Q: What does r2SCAN+rVV10 give for Hf2ZrS6 (C2/m, No. 12) (T = 300 K)?
A: The upper cut-off frequency enclosing 50% of the integrated spectral thermal conductivity κ(ω) for 100 nm grains is 61 cm-1 and the upper cut-off frequency enclosing 90% of the integrated spectral thermal conductivity κ(ω) for 100 nm grains is 142 cm-1.

Q: What does r2SCAN+rVV10 give for Sr5Bi2O2 (P4/mmm, No. 123) (T = 300 K)?
A: The upper cut-off frequency enclosing 50% of the integrated spectral thermal conductivity κ(ω) for 100 nm grains is 57 cm-1 and the upper cut-off frequency enclosing 90% of the integrated spectral thermal conductivity κ(ω) for 100 nm grains is 150 cm-1.

Task: estimate the r²SCAN result for Sr2LaCu2GaO7 (Ima2, No. 46) (T = 600 K).
Answer: upper cut-off frequency enclosing 50% of the integrated spectral thermal conductivity κ(ω) for 100 nm grains 71 cm-1 and upper cut-off frequency enclosing 90% of the integrated spectral thermal conductivity κ(ω) for 100 nm grains 441 cm-1

Q: What does r²SCAN give for Mg3MnS4 (P2/c, No. 13) (T = 300 K)?
A: The upper cut-off frequency enclosing 50% of the integrated spectral thermal conductivity κ(ω) for 100 nm grains is 102 cm-1 and the upper cut-off frequency enclosing 90% of the integrated spectral thermal conductivity κ(ω) for 100 nm grains is 262 cm-1.

Task: estimate the r2SCAN+U result for MgNiCo3O8 (R-3m, No. 166) (T = 600 K).
Answer: upper cut-off frequency enclosing 50% of the integrated spectral thermal conductivity κ(ω) for 100 nm grains 116 cm-1 and upper cut-off frequency enclosing 90% of the integrated spectral thermal conductivity κ(ω) for 100 nm grains 294 cm-1

Q: What does r²SCAN give for BaMg3GeN4 (Cm, No. 8) (T = 300 K)?
A: The upper cut-off frequency enclosing 50% of the integrated spectral thermal conductivity κ(ω) for 100 nm grains is 113 cm-1 and the upper cut-off frequency enclosing 90% of the integrated spectral thermal conductivity κ(ω) for 100 nm grains is 337 cm-1.

Q: What does r2SCAN+rVV10 give for PdSiSeS2 (C2/m) (at 300 K)?
A: The upper cut-off frequency enclosing 50% of the integrated spectral thermal conductivity κ(ω) for 100 nm grains is 73 cm-1 and the upper cut-off frequency enclosing 90% of the integrated spectral thermal conductivity κ(ω) for 100 nm grains is 182 cm-1.

Task: estimate the r2SCAN+rVV10 result for RbSmS2 (R-3m) (at 600 K).
Answer: upper cut-off frequency enclosing 50% of the integrated spectral thermal conductivity κ(ω) for 100 nm grains 59 cm-1 and upper cut-off frequency enclosing 90% of the integrated spectral thermal conductivity κ(ω) for 100 nm grains 115 cm-1

Q: What does r2SCAN+U give for CoInGaO4 (Imma, No. 74) (T = 300 K)?
A: The upper cut-off frequency enclosing 50% of the integrated spectral thermal conductivity κ(ω) for 100 nm grains is 95 cm-1 and the upper cut-off frequency enclosing 90% of the integrated spectral thermal conductivity κ(ω) for 100 nm grains is 230 cm-1.

Q: What does r²SCAN give for ZnSi64 (P-43m, No. 215) (T = 600 K)?
A: The upper cut-off frequency enclosing 50% of the integrated spectral thermal conductivity κ(ω) for 100 nm grains is 140 cm-1 and the upper cut-off frequency enclosing 90% of the integrated spectral thermal conductivity κ(ω) for 100 nm grains is 306 cm-1.

Task: estimate the r²SCAN result for PrGaO3 (praseodymium orthogallate) (Pnma, No. 62) (T = 600 K).
Answer: upper cut-off frequency enclosing 50% of the integrated spectral thermal conductivity κ(ω) for 100 nm grains 71 cm-1 and upper cut-off frequency enclosing 90% of the integrated spectral thermal conductivity κ(ω) for 100 nm grains 408 cm-1

Task: estimate the r2SCAN+U result for VAs2O7 (P2_1, No. 4) (T = 600 K).
Answer: upper cut-off frequency enclosing 50% of the integrated spectral thermal conductivity κ(ω) for 100 nm grains 67 cm-1 and upper cut-off frequency enclosing 90% of the integrated spectral thermal conductivity κ(ω) for 100 nm grains 303 cm-1

Task: estimate the r²SCAN result for Ag2Sc2GeO6 (C2/m, No. 12) (T = 600 K).
Answer: upper cut-off frequency enclosing 50% of the integrated spectral thermal conductivity κ(ω) for 100 nm grains 116 cm-1 and upper cut-off frequency enclosing 90% of the integrated spectral thermal conductivity κ(ω) for 100 nm grains 272 cm-1

Task: estimate the r²SCAN result for M'-terbium orthotantalate (T = 600 K).
Answer: upper cut-off frequency enclosing 50% of the integrated spectral thermal conductivity κ(ω) for 100 nm grains 84 cm-1 and upper cut-off frequency enclosing 90% of the integrated spectral thermal conductivity κ(ω) for 100 nm grains 435 cm-1

Task: estimate the r2SCAN+rVV10 result for SrSb (P-62m, No. 189) (T = 300 K).
Answer: upper cut-off frequency enclosing 50% of the integrated spectral thermal conductivity κ(ω) for 100 nm grains 51 cm-1 and upper cut-off frequency enclosing 90% of the integrated spectral thermal conductivity κ(ω) for 100 nm grains 110 cm-1

Task: estimate the r²SCAN result for NbSb3O8 (Pc, No. 7) (T = 600 K).
Answer: upper cut-off frequency enclosing 50% of the integrated spectral thermal conductivity κ(ω) for 100 nm grains 68 cm-1 and upper cut-off frequency enclosing 90% of the integrated spectral thermal conductivity κ(ω) for 100 nm grains 329 cm-1